* NbHfO₄ [No. 109]: HSE06 E_f -3.00 eV per atom
* half-Heusler SnRhTa: HSE06 calculated lowest direct band-gap energy E_dir 2.083 eV
* Hf3Ir6Zn2Ga [Immm]: HSE06 N(E) within ~0.4 eV of EF 0.214 states/eV per atom
* SnGdN [No. 129], at 1 GPa: PBEsol (remark: without LO-TO splitting) top zone-centre optical mode 533 1/cm
* ZnGa2GeN4 [I-42m], +3% biaxial strain in the (001) plane: PET-MAD-S 1.6+D3(BJ) (machine-learned potential) orientation-averaged phonon thermal conductivity at room temperature 72.54 W/m·K, κ_lat ⊥ c at room temperature 73.28 W/m·K, c-axis lattice thermal conductivity at room temperature 71.06 W/m·K, isotopically pure lattice thermal conductivity κ_pure at room temperature, averaged over x, y and z 79.53 W/m·K
* Mn2ZnGaGe2 [Cmcm]: AM05 N(E) within ~0.4 eV of EF 0.449 states/eV per atom, electron spin polarization in an energy window around EF -18.16 %, maximum local spin moment 2.102 μB
* BiSb3S6 [Cm]: PET-OMAD-S+D3(BJ) (machine-learned potential) bulk modulus B 45 GPa
* LaPt3Al2 [P6/mmm]: PBEsol average volume per atom 17.9 A^3/atom